{"formula": "(112̄0)-oriented AgAuMgSr surface", "sg": "No. 160", "case": "thickness t = 9.4 Å", "xc": "DFT (r2SCAN)", "E_vac − EF [eV]": 3.44}
{"formula": "Ti2Ru6B", "sg": "Fm-3m", "xc": "PET-MAD-S 1.6 (machine-learned potential)", "Poisson's ratio (Voigt–Reuss–Hill average)": 0.440}